{"formula": "zinc-blende BP", "sg": "F-43m", "case": "(110) surface, 6.4 Å film", "xc": "AM05", "remark": "doubtful: it includes the strain energy of another functional's geometry", "surface energy γ [J m-2]": 2.18}
{"formula": "layered LiCoO2", "sg": "R-3m", "case": "(11-20) surface, 5.6 Å film", "xc": "optB86b-vdW", "remark": "doubtful: it includes the strain energy of another functional's geometry", "surface energy γ [J m-2]": 2.46}
{"formula": "iridium (110) surface", "case": "8.2 Å thin film", "xc": "GGA-PBE", "surface energy γ [J m-2]": 2.85}
{"formula": "distrontium copper trioxide (100) surface", "sg": "Immm, no. 71", "case": "7.1 Å thin film", "xc": "BLYP", "remark": "doubtful: it includes the strain energy of another functional's geometry", "surface energy γ [J m-2]": 1.29}
{"formula": "tetragonal tungstia (100) surface", "sg": "P4/ncc, no. 130", "case": "5.2 Å thin film", "xc": "vdW-DF-cx", "remark": "doubtful: it includes the strain energy of another functional's geometry", "surface energy γ [J m-2]": 1.04}
{"formula": "In2SeS", "sg": "Pmn21", "case": "(100) surface, 6.1 Å film", "xc": "GGA-PBE", "surface energy γ [J m-2]": 0.49}
{"formula": "NbW3", "sg": "Cmmm", "case": "(010) surface, 9.0 Å film", "xc": "r²SCAN", "surface energy γ [J m-2]": 3.23}
{"formula": "rock-salt GaN", "sg": "Fm-3m", "case": "(001) surface, 6.3 Å film", "xc": "r²SCAN", "remark": "doubtful: it includes the strain energy of another functional's geometry", "surface energy γ [J m-2]": 1.11}
{"formula": "ZnSb2", "sg": "Pa-3", "case": "(001) surface, 6.6 Å film", "xc": "optB88-vdW", "remark": "doubtful: it includes the strain energy of another functional's geometry", "surface energy γ [J m-2]": 0.30}
{"formula": "thorium monoantimonide (001) surface", "sg": "Fm-3m, no. 225", "case": "9.4 Å thin film", "xc": "GGA-PBEsol", "surface energy γ [J m-2]": 0.73}
{"formula": "InGaSb2", "sg": "P3m1", "case": "(11-20) surface, 8.9 Å film", "xc": "SevenNet-l3i5 (machine-learned potential)", "surface energy γ [J m-2]": 0.30}
{"formula": "MnFeNi (11-20) surface", "sg": "P3m1, no. 156", "case": "3.7 Å thin film", "xc": "GGA-PBEsol", "remark": "doubtful", "surface energy γ [J m-2]": 3.23}
{"formula": "LuScNi2Sb2 (11-20) surface", "sg": "R3m, no. 160", "case": "6.5 Å thin film", "xc": "SevenNet-l3i5+D3(BJ) (machine-learned potential)", "surface energy γ [J m-2]": 1.66}
{"formula": "hafnium zirconate (010) surface", "sg": "P2_1/m, no. 11", "case": "5.4 Å thin film", "xc": "GGA-PBEsol", "surface energy γ [J m-2]": 1.79}
{"formula": "hexagonal germanium(IV) oxide (0001) surface", "case": "5.7 Å thin film", "xc": "PET-OMAD-S (machine-learned potential)", "surface energy γ [J m-2]": 1.71}
{"formula": "AgBi2S3Br (010) surface", "sg": "P2_1/m, no. 11", "case": "8.0 Å thin film", "xc": "SevenNet-l3i5 (machine-learned potential)", "surface energy γ [J m-2]": 0.19}